Computed values

## orthorhombic Hf0.5Zr0.5O2 between W(001) electrodes with 6.0 more O per nm², Zr atom (bonded to 7 O at 2.04 to 2.49 Å; 2.9 Å from the defect's centre; 2.4 Å into the orthorhombic Hf0.5Zr0.5O2 from the electrode's outer plane that the polarization points towards) at a W vacancy (in the electrode's outer plane that the polarization points towards) in a stack
PBEsol ΔSCF on r²SCAN geometries results
remark: atoms' shifts narrowly missed their lab check; one small model of the interface; the stack has a lower, rebuilt form; includes a wider rearrangement of the stack; atoms move off their sites; without the defect, a final state screened by an electron from the metal, up to 1 eV under the poorly screened one; a final state screened by an electron from the metal, up to 1 eV under the poorly screened one
Zr 3d BE shift vs. the same atom without the defect: 0.65 eV
Zr 3d initial-state shift referenced to the same atom without the defect: 0.85 eV
final-state (screening) contribution to the Zr 3d binding energy shift relative to the same atom in the defect-free structure: -0.20 eV

## sapphire (aluminum oxide), carbon–zirconium defect pair (CO–ZrAl), charge -1, atom: Zr with 1 C at 1.96 Å and 5 O at 2.00 to 2.23 Å, part of the defect
HSE06 ΔSCF on r²SCAN geometries results
remark: such values missed their lab check, which had only other elements
Zr 3d core-level binding energy shift relative to substitutional Zr on the Al site in charge state +1: -3.42 eV

## monoclinic ZrO2 (space group P21/c), Au on Zr's site, charge -3, atom: Zr with 7 O at 1.97 to 2.39 Å and 1 Au at 2.84 Å, 2.8 Å from the defect
PBEsol ΔSCF on r²SCAN geometries results
remark: such values missed their lab check, which had only other elements
binding-energy shift of the Zr 3d photoemission peak from its position in the defect-free material: -0.66 eV

## m-hafnia, fluorine–zirconium defect pair (FO–ZrHf), charge +1, on the O site with 3 Hf at 2.04 to 2.14 Å, atom: Zr with 6 O at 2.04 to 2.22 Å and 1 F at 2.30 Å, part of the defect
PBEsol ΔSCF on r²SCAN geometries results
remark: such values missed their lab check, which had only other elements
Zr 3d core-level binding energy shift relative to substitutional Zr on the Hf site in charge state 0: 0.41 eV

## bilayer of a-Hf₀.₅Zr₀.₅O₂ on top of a-SiO₂, Zr atom (bonded to 6 O at 1.92 to 2.25 Å; 2.2 Å from the defect's centre; 4.7 Å into the amorphous Hf0.5Zr0.5O2 from the other interface) at an O vacancy (charge +2; 5.6 Å into the amorphous Hf0.5Zr0.5O2 from the interface) in a stack
PBEsol ΔSCF on HSE06 geometries results
remark: atoms' shifts narrowly missed their lab check; one small model of the interface; includes a wider rearrangement of the stack
Zr 3d core-level shift with respect to the mean binding energy in the interior of a-Hf₀.₅Zr₀.₅O₂ without the defect: 0.23 eV
initial-state Zr 3d CLS vs. the mean line of the defect-free a-Hf₀.₅Zr₀.₅O₂ interior: 0.24 eV
ΔBE(Zr 3d), final-state component, w.r.t. avg. BE inside defect-free a-Hf₀.₅Zr₀.₅O₂: -0.01 eV

## Hf₀.₅Zr₀.₅O₂/SiO₂ on a (001)-oriented silicon substrate, Zr atom (bonded to 6 O at 1.96 to 2.35 Å; 2.0 Å from the defect's centre; 0.3 Å into the amorphous SiO2 from the SiO2/Hf0.5Zr0.5O2 interface nearest the channel's lower face) at an O vacancy (charge 0; 0.1 Å into the amorphous SiO2 from the SiO2/Hf0.5Zr0.5O2 interface nearest the channel's lower face) in a stack
r²SCAN ΔSCF on HSE06 geometries results
remark: atoms' shifts narrowly missed their lab check; one small model of the interface; a final state kept from drawing electrons into an empty level; includes this model's interface dipole
Zr 3d core-level shift with respect to the mean binding energy in the interior of a-Hf₀.₅Zr₀.₅O₂ without the defect: -0.95 eV

## amorphous ZrO2 on amorphous Al2O3, Zr atom (bonded to 6 O at 1.96 to 2.24 Å; 2.5 Å from the defect's centre; 0.7 Å into the amorphous ZrO2 from the interface) at an O vacancy (charge +2; 0.9 Å into the amorphous Al2O3 from the interface) in a stack
PBEsol ΔSCF on HSE06 geometries results
remark: atoms' shifts narrowly missed their lab check; one small model of the interface; includes a wider rearrangement of the stack; atoms move off their sites
Zr 3d core-level shift with respect to the mean binding energy in the interior of a-ZrO₂ without the defect: 0.25 eV
initial-state Zr 3d CLS vs. the mean line of the defect-free a-ZrO₂ interior: 0.12 eV
ΔBE(Zr 3d), final-state component, w.r.t. avg. BE inside defect-free a-ZrO₂: 0.13 eV

## cubic yttria, zirconium dopant on an yttrium site (ZrY), charge -1, on the Y site with 6 O at 2.25 to 2.33 Å, atom: Zr with 6 O at 2.11 to 2.74 Å, part of the defect
r²SCAN ΔSCF results
remark: such values missed their lab check, which had only other elements
Zr 3d core-level binding energy shift relative to substitutional Zr on the Y site in charge state +1: -2.07 eV
initial-state Zr 3d binding-energy shift with respect to the Zr_Y defect with charge +1: -1.32 eV
final-state screening term in ΔEB(Zr 3d) relative to Zr_Y(q = +1): -0.75 eV

## β-gallium(III) oxide (space group #12), lithium–zirconium defect pair (LiGa–ZrGa), charge -1, on the Ga site with 6 O at 1.94 to 2.07 Å, atom: Zr with 6 O at 1.94 to 2.28 Å, part of the defect
PBEsol ΔSCF on r²SCAN geometries results
remark: such values missed their lab check, which had only other elements
Zr 3d core-level binding energy shift relative to substitutional Zr on the Ga site in charge state +1: -1.06 eV